According to r²SCAN, VFeCo2 (R-3m) has a total magnetic moment per atom of 0.79 μ_B/atom.

According to r2SCAN+U, CaMn2P4O14 (P1, no. 1) has a total magnetic moment per atom of 0.00 μ_B/atom.

At the r²SCAN level, MnPdGa2 (P4/mmm) shows a total magnetic moment per atom of 0.00 μ_B/atom.

According to r2SCAN+U, TlCuHg2F8 (P-1) has a total magnetic moment per atom of 0.00 μ_B/atom.

According to r²SCAN, CrNa3H7 (Cm, no. 8) has a total magnetic moment per atom of 0.00 μ_B/atom.

According to r²SCAN, LaY9Si8 (P21) has a total magnetic moment per atom of 0.17 μ_B/atom.

At the r²SCAN level, CaRh3O6 (P21/m) shows a total magnetic moment per atom of 0.00 μ_B/atom.

According to r²SCAN, AgFr2F8 (I4/mmm, no. 139) has a total magnetic moment per atom of 0.00 μ_B/atom.

At the r²SCAN level, Co3FeTi4 (P4/mmm, no. 123) shows a total magnetic moment per atom of 0.34 μ_B/atom.

According to r²SCAN, FePd2Cu (I4/mmm) has a total magnetic moment per atom of 0.98 μ_B/atom.

At the r²SCAN level, CsHgF5 (Imma) shows a total magnetic moment per atom of 0.03 μ_B/atom.

According to r²SCAN, Ni2GeSe4 (Pnma, no. 62) has a total magnetic moment per atom of 0.00 μ_B/atom.